Calculated properties

| formula | method | remark | segregation energy relative to the most stable site in bulk Ir (negative = favourable) [eV] |
|---|---|---|---|
| intergranular diffusion of Pd along the Σ5 (210)[001] symmetrical tilt boundary in fcc Ir | DFT (PBEsol) | the same calculation in r2SCAN missed its lab check | -0.52 |